| compound | symmetry | system | theory | result |
|---|---|---|---|---|
| LiSr6Al6TaO18 | R-3 | - | r²SCAN | shear modulus G 32 GPa; elastic modulus (E) 83 GPa |
| Be<sub>3</sub>AlPSe<sub>3</sub> | R3m | - | HSE06 | ΔH<sub>f</sub> -0.9 eV per atom |
| MgZnTe<sub>2</sub> | Pna2<sub>1</sub> | temperature: 300 | HSE06 | lattice thermal cond. κ<sub>latt</sub> ∥ c (T = 300 K, HSE06, Boltzmann eq.) 11.50 W m⁻¹ K⁻¹; HSE06 isotope effect P = κ<sub>pure</sub>/κ<sub>nat</sub> − 1 on the lattice thermal conductivity at 300 K 2.8 % |
| NiCu4Al5 | C2/m | (31-3) surface, no spin | r²SCAN | surface formation energy 1.6 J m⁻² |
| 1T-TiTe2 | P-3m1 | - | Eliashberg theory (on r²SCAN's linear response, with PBEsol's spin-orbit correction) | r2SCAN electronic specific heat coefficient γ, including any spin-orbit correction 3.68 mJ/(mol K²); r2SCAN superconducting critical temperature from the anisotropic Eliashberg equations with any spin–orbit coupling (SOC) correction applied 0.0 K; electron-phonon coupling constant λ 0.30; superconducting T<sub>c</sub> within the isotropic approximation to Eliashberg theory 0.0 K; λ⟨ω²⟩ (r2SCAN, with any SOC correction) 77 meV²; α²F-weighted log-average phonon energy from r2SCAN, including any correction for SOC 13.6 meV |
| Co<sub>3</sub>CuAl<sub>4</sub>Si<sub>2</sub> | P-3m1 | spin-orbit: if heavy | r²SCAN | electrical resistivity of a square nanowire 8 nm wide at 300 K (r2SCAN, with any SOC correction) 30.0 micro-ohm cm |
| ScZrNb<sub>3</sub>C<sub>3</sub>N<sub>2</sub> | R3m | - | r²SCAN | ΔH<sub>f</sub> -1.2 eV per atom |
| Lu<sub>2</sub>IBr<sub>5</sub> | Fdd2 | temperature: 300 | Boltzmann equation in the hybrid HSE06 | average lattice thermal conductivity at 300 K (HSE06) 0.61 W m⁻¹ K⁻¹; HSE06 Boltzmann-transport lattice thermal conductivity κ<sub>l</sub> along the poorest-conducting direction at 300 K 0.32 W m⁻¹ K⁻¹; κ<sub>L</sub>,max/κ<sub>L</sub>,min at 300 K (HSE06, BTE) 2.57; average phonon linewidth-to-frequency ratio at 300 K from the Boltzmann transport equation with HSE06 3.11 %; κ<sub>C</sub>/(κ<sub>P</sub> + κ<sub>C</sub>) at 300 K (phonon BTE, HSE06) 20.74 % |